| crystal | symmetry | case | method | result |
|---|---|---|---|---|
| orthorhombic K4OBrCl | Cmcm | - | r2SCAN+rVV10 | mean electron effective mass 0.46 electron masses |
| monoclinic FePtAs6 | C2/m | - | r2SCAN | volume 18.5 Å³ per atom |
| rhombohedral RbAsPo2 | R-3m | - | r2SCAN+rVV10 | formation energy -0.33 eV per atom |
| BiAlSe3 | Ama2 | - | r2SCAN+rVV10 | calculated band gap 1.92 eV |
| orthorhombic Fe3(BO3)2 | Pnnm | - | r2SCAN+U shifted to the HSE06 gap | refractive index at 589 nm (along a) 1.90; refractive index at 589 nm (along b) 1.87; refractive index at 589 nm (along c) 1.88 |
| SrNi2 | C2/m | - | r2SCAN | permittivity at 633 nm (ε1) -1.9; permittivity at 633 nm (ε2) 15 |
| monoclinic LiEuSiO4 | P21/c | - | r2SCAN | hole mass (at 8° from c) 14 m_e; hole mass (along b) 34 m_e; hole mass (at 8° from the normal to the bc plane) 42 m_e |
| tetragonal NbRu4Sn3 | I4/mmm | 99Ru Mössbauer spectrum | r2SCAN | isomer shift against Ru metal (Ru) -0.62 mm/s; quadrupole coupling (Ru) 0.13 mm/s; field gradient Vzz (Ru) 1.66 ×10²¹ V/m²; field gradient's asymmetry (Ru) 0.14 |
| rhombohedral Na3Sc3PaSe8 | R-3m | - | r2SCAN+rVV10 | nearest neighbours (Sc–Se) 2.72 Å; nearest neighbours (Pa–Se) 2.84 Å; nearest neighbours (Na–Se) 2.98 Å |
| orthorhombic V5Pd | Cmmm | - | r2SCAN | nearest neighbours (V–V) 2.47 Å; nearest neighbours (V–Pd) 2.65 Å |
| tetragonal SrZn2Al2 | I4/mmm | - | r2SCAN | volume 21.0 Å³ per atom |
| tetragonal Zr4CoAl | I422 | - | r2SCAN | resistivity times mean free path along worst axis 28.5 ×10⁻¹⁶ Ω m²; spin polarisation of current 40 % |